Computed values

When trigonal Mo2V2S7Te [No. 156] ((0001) plane strained biaxially by -1%) is calculated with PBE+D3(BJ), the relative change in the (0001) interplanar spacing is 0.331 %.
We ran LDA on LiFeP [P4/nmm] and found that its calculated band gap is 0.0 eV.